Computed values

With r2SCAN+rVV10, we obtain for the (112) surface of Cu2ZnGeTe4 (space group I-42m) a specific surface energy of 0.52 J/m2.